According to SevenNet-0 (machine-learned potential), CoPt5Zn4 [P4/mmm] has a volume of 15 Å³ per atom.

According to DFT-PBEsol, MoRu2TiN4 [P-3m1, no. 164] has a volume of 10 Å³ per atom.

At the hybrid DFT (HSE06) level, ZnHg3Se4 [Amm2, no. 38] ((100) in-plane biaxial strain of +0.5%) shows a calculated smallest direct gap of 0.265 eV.

At the TASK level, Fe3Al2Si [P-3m1] (remark: doubtful) shows a net magnetic moment of 0.2 μB per atom.

According to r2SCAN+D3(BJ), VPd6In [P4/mmm] has a formation energy of -0.4 eV per atom.

According to DFT (LDA), GaAl5PAs2Sb3 [Cm, no. 8] (remark: doubtful: it includes the strain energy of another functional's geometry) has a formation energy of -0.3 eV per atom.

According to DFT-PBEsol, Ca2Pd3AgGa4 [P-4m2] (+1% biaxial strain in the (001) plane, other dimensions held) (remark: doubtful) has an energy relative to the unstrained cell of 1.689 meV/atom.

At the DFT (LDA) level, In3AsSb2 [P-3m1, no. 164] (P3m1 ordering, 17% unlike pairs) (remark: doubtful: a label or description may not fit the structure that was computed) shows a density of states within about 0.4 eV of the Fermi level of 0.552 states/eV per atom.

According to HSE12, Ni2Ru2Co [I4mm, no. 107] has a density of states within about 0.2 eV of the Fermi level of 0.291 states/eV per atom, a spin polarisation near the Fermi level of -11.91 % and a largest spin moment on one atom of 2.147 μB.

At the rSCAN level, TiVF6 [I4/mmm] (remark: doubtful: it includes the strain energy of another functional's geometry) shows a formation energy of -3.5 eV per atom.

At the PET-MAD-S 1.6 (machine-learned potential) level, Al2Au2Mg2Sr [R-3m, no. 166] shows a volume of 22 Å³ per atom.

At the MS-B86bl level, Mo3W5 [P4/mmm, no. 123] (remark: doubtful) shows a density of states within about 0.2 eV of the Fermi level of 0.438 states/eV per atom.

According to MS-PBEl, Na3SbF6 [R3, no. 146] has a calculated band gap of 4.5 eV.

According to MACE-MPA-0 (machine-learned potential), Au2CoSc3 [P4/mmm, no. 123] has a volume of 18 Å³ per atom.

At the DFT (r2SCAN) level, IrMg2Ca [Cmcm, no. 63] ((001) in-plane biaxial strain of -0.5%) shows a volume of 22 Å³ per atom.

According to MS0, NbN [Cmcm] has a density of states within about 0.4 eV of the Fermi level of 0.285 states/eV per atom.